Computed values

Q: What does DFT (r2SCAN) give for a Si dangling bond (backed by two Si and one Ge, a centre of the Pb family) with added F near the interface of SiO2 on Si0.75Ge0.25(001) strained to Si (0.9 Å into the Si0.75Ge0.25 from interface 1) (remark: one site in one model; the site was built around H, so may be tight; a lower structure may be missing; not checked against measurements)?
A: The F dissociation energy to an interstitial site 8.4 Å into Si<sub>0.75</sub>Ge<sub>0.25</sub>, E<sub>F</sub> at E<sub>V</sub> of Si<sub>0.75</sub>Ge<sub>0.25</sub> (positive if bound) is 2.73 eV, the E<sub>b</sub> (positive = bound) vs. F_i at 8.4 Å depth in Si<sub>0.75</sub>Ge<sub>0.25</sub>, E<sub>F</sub> = (E<sub>V</sub> + E<sub>C</sub>)/2 of Si<sub>0.75</sub>Ge<sub>0.25</sub> is 3.01 eV and the dissociation energy to interstitial F 8.4 Å inside the Si<sub>0.75</sub>Ge<sub>0.25</sub>, Fermi level at the bottom of the Si<sub>0.75</sub>Ge<sub>0.25</sub> conduction band is 2.60 eV.